Computed values

Q: What does DFT-HSE06 give for a single O vacancy in the near-interface region of an amorphous SiO2/(-201)-oriented β-Ga2O3 structure (1.2 Å into the β-Ga2O3 from interface 2, at a site bonded to 3 Ga + 1 Si) (remark: one site in one model; a metastable level; this method missed its lab check)?
A: The vertical level above valence band of β-Ga2O3 (charge +1 to 0) is 4.34 eV, the E(q = 0, geometry of q = +1) − E(q = 0, relaxed geometry) is 1.51 eV, the vertical level above valence band of β-Ga2O3 (charge 0 to +1) is 1.07 eV, the E(q = +1, geometry of q = 0) − E(q = +1, relaxed geometry) is 1.76 eV and the ΔQ (+1/0) is 8.6 amu^½ Å.